1. tetragonal W₃Mo intermetallic (#129): r2SCAN (remark: doubtful) density of states within about 0.2 eV of the Fermi level 0.414 states/eV per atom
2. CdAc2O4 (I4/mmm), on the lattice of MgAc2O4: LDA density of states within about 0.2 eV of the Fermi level 0.074 states/eV per atom
3. orthorhombic tin monocarbide (SnC) (#44): HSE03 density of states within about 0.2 eV of the Fermi level 0.131 states/eV per atom
4. trigonal B₄NP₂Sb (#156): HSE06 density of states within about 0.2 eV of the Fermi level 0.051 states/eV per atom, elastic constant C11 -161.0 GPa, elastic constant C12 579.5 GPa, elastic constant C13 44.82 GPa, elastic constant C33 478.9 GPa, elastic constant C44 41.31 GPa
5. cubic CaCu₄In intermetallic (#216): revTPSS density of states within about 0.2 eV of the Fermi level 0.467 states/eV per atom
6. cubic Fe₃PdC (iron palladium carbide) (#221): HSE06 density of states within about 0.2 eV of the Fermi level 0.399 states/eV per atom, spin polarisation near the Fermi level -81.54 %, largest spin moment on one atom 3.295 μB
7. orthorhombic Mn₂OsSi (manganese osmium silicide) (#47), under biaxial strain of +2.4% in the (100) plane, other dimensions fixed: PBEsol+SOC (remark: doubtful) density of states within about 0.2 eV of the Fermi level 0.526 states/eV per atom, largest spin moment on one atom 2.810 μB, largest orbital moment on one atom, in size 0.046 μB
8. tetragonal La₅Ag intermetallic (#123), biaxial ε_∥ = +1%, (110) plane: MS-B86bl density of states within about 0.2 eV of the Fermi level 1.508 states/eV per atom, energy relative to the unstrained cell 0.632 meV/atom, mean in-plane stress, positive in tension 0.336 GPa
9. orthorhombic FeAu₅ intermetallic (#65), in the unit cell of PdAu₅: r2SCAN+rVV10 density of states within about 0.2 eV of the Fermi level 0.443 states/eV per atom, spin polarisation near the Fermi level -42.38 %, largest spin moment on one atom 3.420 μB
10. orthorhombic TiMo₃CN (#44): HSE06 density of states within about 0.2 eV of the Fermi level 0.380 states/eV per atom
11. rhombohedral Au₂SnSb (gold tin antimonide) (#166), biaxial ε_∥ = -0.75%, (112̄0) plane: optB88-vdW density of states within about 0.2 eV of the Fermi level 0.498 states/eV per atom, mean Fermi velocity 9.579 10⁵ m/s, energy relative to the unstrained cell 0.599 meV/atom, mean in-plane stress, positive in tension -0.613 GPa
12. tetragonal TiPtHg intermetallic (#129), [100]–[001] shear strain: +3.6%: PBEsol density of states within about 0.2 eV of the Fermi level 0.902 states/eV per atom, energy relative to the unstrained cell 3.216 meV/atom, shear stress 1.672 GPa
13. monoclinic Ba₂ZnIn₃ intermetallic (#8): HISS+SOC density of states within about 0.2 eV of the Fermi level 0.372 states/eV per atom
14. tetragonal La₄SnSe₃ (lanthanum tin selenide) (#139): HSE06 density of states within about 0.2 eV of the Fermi level 0.345 states/eV per atom, shear modulus (Hill average) 36.67 GPa, Young's modulus (Hill average) 92.57 GPa, elastic constant C11 158.6 GPa, elastic constant C12 17.02 GPa, elastic constant C13 17.75 GPa
15. orthorhombic SrYPtGa intermetallic (#38): LDA density of states within about 0.2 eV of the Fermi level 0.742 states/eV per atom, mean Fermi velocity 3.122 10⁵ m/s
16. tetragonal Ag₂Cu intermetallic (#139): SCAN density of states within about 0.2 eV of the Fermi level 0.273 states/eV per atom, mean Fermi velocity 10.97 10⁵ m/s